Computed values

r²SCAN predicts that Sc3AlO6 (space group No. 36) has a r2SCAN-calculated ε_inf of 4.18.
HSE gives Ag2CdGeSe4 (space group No. 33) a calculated minimum direct band gap of 1.23 eV.
r²SCAN gives the (121) surface of Zn2GeSiAs4 (space group I-4) a surface formation energy of 0.85 J/m².
r²SCAN predicts that SmRh3C (space group No. 221) has a Drude plasma frequency calculated with r2SCAN of 2.46 eV, a 300 K resistivity of 8-nm-wide square nanowires calculated with the r²SCAN functional of 130.3 μΩ cm, a resistivity due to phonon scattering at 77 K, calculated with Ziman's formula of 3.51 μΩ cm, a Drude relaxation time at 300 K (r2SCAN) of 36.8 fs, a temperature coefficient of resistivity (TCR) due to electron-phonon scattering at 300 K, calculated with r2SCAN of 0.379 % per K and a ρ_max/ρ_min over crystal directions in r2SCAN of 1.00.
r²SCAN gives Sc5Se4 (space group No. 87) a D_calc of 4.30 g/cc, a formation energy ΔE_cp relative to the most competing phases of 121 meV atom⁻¹, a crystal binding energy relative to isolated atoms of 4.87 eV atom⁻¹ and a density of states at the Fermi level of 0.67 per eV per atom.
r2SCAN, for the best-conducting or the mean polarisation gives Sc3Ni2Zn9 (space group Immm) (remark: above a zero of ε1 at 2.70 eV that is too damped to count) a first plasmon energy E_p (best-conducting or mean polarisation) of 13.34 eV.
r²SCAN predicts that CsMg4P3 (space group No. 123) has a shear modulus of elasticity of 22 GPa and a Young's modulus of elasticity of 54 GPa.
G0W0 with spin-orbit coupling gives Sr5Sn2As6 (space group Pbam) a calculated energy gap of 0.88 eV.
r²SCAN predicts that YNiSb (space group F-43m) has a shear modulus of elasticity of 61 GPa and a Young's modulus of elasticity of 152 GPa.
r²SCAN predicts that the (10-17) face of Sc2Ni3Be (space group No. 166) (treated as non-magnetic) has a surface formation energy of 1.86 J/m².
r2SCAN+rVV10 gives the (001) face of BiSbTe3 (space group No. 11) a valence band maximum below the vacuum level of 5.38 eV.
GGA-PBEsol gives rammelsbergite (nickel diarsenide) a resistivity of a square wire of width 8 nm at 300 K of 26.9 μΩ cm.
DD-r2SCANH with spin-orbit coupling gives β-NaFeO2-type lithium thiogallate a minimum direct energy gap less the fundamental gap with the dielectric-dependent hybrid DD-r²SCANH of 0.00 eV.
r2SCAN+rVV10 predicts that GdAuTe2 (space group No. 113) has a shear modulus of elasticity of 24 GPa and a Young's modulus of elasticity of 61 GPa.
r²SCAN predicts that CaBi2O6 (space group No. 162) has an E_form of -1.48 eV atom⁻¹.
r2SCAN, with HSE06's ε∞ predicts that gadolinium molybdate (Gd2Mo3O12) (space group No. 113) has a max. Gamma-point phonon frequency (incl. LO/TO splitting) of 1003 cm⁻¹.